{"formula": "Si2N2O", "case": "recoiling Si atom, sinoite structure, axes c < b < a, bonded to 3 N and 1 O, 200-atom cell at 0 K, kicked about 3° off [-100], 15° from pointing at a bonded neighbour, on a line that passes 0.2 Å from the Si atom 3.1 Å ahead, one trajectory after a recoil of 27.1 eV", "xc": "r²SCAN molecular dynamics", "time of maximum potential energy [fs]": 47.1, "recoil atom displacement at peak potential energy [Å]": 1.12, "minimum N–N distance reached in the cell [Å]": 2.44, "closest approach between any nitrogen atom and any oxygen atom in the cell [Å]": 1.68, "closest approach between any nitrogen atom and any silicon atom in the cell [Å]": 1.50, "minimum O–O distance reached in the cell [Å]": 2.33}
{"formula": "InP", "sg": "F-43m", "case": "recoiling In atom, bonded to 4 P, 144-atom cell at 0 K, kicked about 3° off [111], 3° from pointing at a bonded neighbour, on a line that passes 0.1 Å from the P atom 2.5 Å ahead, one trajectory after a recoil of 11.9 eV", "xc": "r²SCAN molecular dynamics", "time of maximum potential energy [fs]": 208.8, "recoil atom displacement at peak potential energy [Å]": 2.99, "minimum In–In distance reached in the cell [Å]": 2.68, "closest approach between any indium atom and any phosphorus atom in the cell [Å]": 1.96, "minimum P–P distance reached in the cell [Å]": 1.98}